Calculated properties

## gas-phase reaction AlCl2(NHMe) → AlHCl2 + HN=CH2
CCSD(T)//PBE0-D3(BJ) results
remark: not checked against measurements; the saddle lies below the separated products
activation enthalpy at 298 K (one step): 171.1 kJ/mol

## gas-phase reaction GaMe2(NHEt) → GaMe2(NH2) + C2H4
ωB97M(2)//PBE0-D3(BJ) results
remark: not checked against measurements; a lower saddle may have been missed
activation enthalpy at 298 K (one step): 292.7 kJ/mol